First-principles data

tetragonal RhFe4Ti5 (P4/mmm)
functional: PBEsol
remark: without LO-TO splitting
highest Γ-point phonon frequency: 371 cm^-1

Sc5RuAl4 (P4/mmm)
functional: SevenNet-0 (machine-learned potential)
remark: without LO-TO splitting
highest Γ-point phonon frequency: 225 cm^-1

hexagonal LuRbO2 (P63/mmc)
functional: MACE-MPA-0 (machine-learned potential)
remark: without LO-TO splitting
highest Γ-point phonon frequency: 532 cm^-1

tetragonal Al4InIr5 (P4/mmm)
functional: PBEsol
remark: without LO-TO splitting
highest Γ-point phonon frequency: 444 cm^-1

tetragonal NiIrMo2Ge2 (P-4m2)
functional: PBEsol
remark: without LO-TO splitting
highest Γ-point phonon frequency: 285 cm^-1

SnBiSbTe4 (P2/m)
functional: rVV10
remark: without LO-TO splitting
highest Γ-point phonon frequency: 143 cm^-1

monoclinic NbNiO4 (C2/m)
functional: PBEsol
remark: without LO-TO splitting
highest Γ-point phonon frequency: 890 cm^-1

trigonal Zn2RbCsP2 (P-3m1)
functional: PET-OMAD-S (machine-learned potential)
remark: without LO-TO splitting
highest Γ-point phonon frequency: 315 cm^-1

tetragonal Zn3LaCa2 (P4/mmm)
functional: PBEsol
remark: without LO-TO splitting
highest Γ-point phonon frequency: 174 cm^-1

Ti2Ni2Al (P4/mbm)
functional: SevenNet-l3i5 (machine-learned potential)
remark: without LO-TO splitting
highest Γ-point phonon frequency: 320 cm^-1

cubic InCoIrHf (F-43m)
functional: SevenNet-l3i5 (machine-learned potential)
remark: without LO-TO splitting
highest Γ-point phonon frequency: 157 cm^-1

tetragonal IrCaP (I41md)
functional: PBEsol
remark: without LO-TO splitting
highest Γ-point phonon frequency: 394 cm^-1

hexagonal Ir3ZrY2 (P63/mmc)
functional: PBEsol
remark: without LO-TO splitting
highest Γ-point phonon frequency: 245 cm^-1

ZrTi3C2S2 (P3m1)
functional: r2SCAN
remark: without LO-TO splitting
highest Γ-point phonon frequency: 596 cm^-1

orthorhombic Sn2Pd5 (Ibam)
functional: PET-OMAD-S (machine-learned potential)
remark: without LO-TO splitting
highest Γ-point phonon frequency: 227 cm^-1

tetragonal IrLaSbO (P4/nmm)
functional: SevenNet-l3i5 (machine-learned potential)
remark: without LO-TO splitting
highest Γ-point phonon frequency: 370 cm^-1